Q: What does DD-PBE0 on HSE06 geometries give for Tc incorporated on the Al sublattice in wurtzite aluminum nitride (charge +1, spin 1/2, about Cs symmetry, nucleus: Al with 4 N at 1.89 to 1.91 Å, 3.22 Å from the atom with the most spin) (remark: the isotropic part lacks core polarization)?
A: The isotropic hyperfine parameter a for ²⁷Al is 11.2 MHz and the ²⁷Al anisotropic hyperfine constant b (A∥ = a + 2b) is 1.71 MHz.

Q: What does HSE give for a defect pair of F incorporated on the O sublattice and Hf incorporated on the Al sublattice in sapphire (alumina) (charge +1, spin 1/2, about C1 symmetry, nucleus: Al with 6 O at 1.81 to 1.99 Å, 3.55 Å from the atom with the most spin) (remark: the isotropic part lacks core polarization)?
A: The isotropic hyperfine parameter a for ²⁷Al is 21.6 MHz and the ²⁷Al anisotropic hyperfine constant b (A∥ = a + 2b) is 1.31 MHz.